{"compound": "CSe2", "space_group": "P42/mnm", "system": "at 2 GPa", "method": "rVV10", "mean electron mass [electron masses]": 0.63}
{"compound": "C8H12N4", "space_group": "P-1", "method": "rVV10", "mean electron mass [electron masses]": 3.48}
{"compound": "CaRb2Se2O8", "space_group": "R-3m", "system": "at the lattice parameters of Rb2PbSe2O8", "method": "OFR2", "mean electron mass [electron masses]": 0.51}
{"compound": "HgAgSI", "space_group": "Pmma", "method": "DFT-r2SCAN", "mean electron mass [electron masses]": 0.27}
{"compound": "CuAg2PS4", "space_group": "I-42m", "method": "rVV10+U", "mean electron mass [electron masses]": 0.18}
{"compound": "GaScY6N8", "space_group": "P2/m", "method": "DFT-PBEsol", "remark": "doubtful: the gap is so narrow that the bands may be inverted", "mean electron mass [electron masses]": 0.17}
{"compound": "GaSc3La2N6", "space_group": "Pm", "method": "DFT-r2SCAN", "mean electron mass [electron masses]": 0.30}
{"compound": "ZnKRbTe", "space_group": "F-43m", "method": "MGGAC", "remark": "doubtful", "mean electron mass [electron masses]": 0.41}
{"compound": "Al4Ga2P3As3", "space_group": "Pm", "system": "-1.5% (001) biaxial strain", "method": "DFT-PBEsol", "mean electron mass [electron masses]": 0.32}
{"compound": "elemental chlorine (Cl)", "space_group": "Cmce", "method": "TASK", "remark": "doubtful", "mean electron mass [electron masses]": 3.64}
{"compound": "C4H4GaI3N2", "space_group": "P-1", "system": "+1.6% (001) biaxial strain", "method": "HSE06+D3(BJ)", "mean electron mass [electron masses]": 4.66}
{"compound": "ScHgCuTe3", "space_group": "Cm", "method": "TASK", "remark": "doubtful", "mean electron mass [electron masses]": 0.62}